Computed values

With r²SCAN, we obtain for a (110) slab of Ru<sub>3</sub>Ni (Cmc2<sub>1</sub>, orthorhombic) (d<sub>slab</sub> = 9.0 Å) a vacuum work function of 4.78 eV. Calculations on the (010) surface of MoMn (Cmmm) (12.7 Å film) with PBE yield a vacuum work function of 4.21 eV.